According to DFT (PBEsol), a neutral Si vacancy (site 11 of 14) in SnGeSi14 (P1) (48-atom cell) has a mean radial shift ⟨Δr⟩ of the defect's first neighbours (negative if inward) of -0.496 Å and a maximum change in position of a host atom of 1.315 Å.

According to MACE-MPA-0 (machine-learned potential), FePtCu2 (P4mm) has a Hill shear modulus of 68.26 GPa, a Hill Young's modulus EH of 179.8 GPa, a c11 of 266.1 GPa, a c12 of 86.79 GPa, a c13 of 138.5 GPa and a c33 of 212.9 GPa.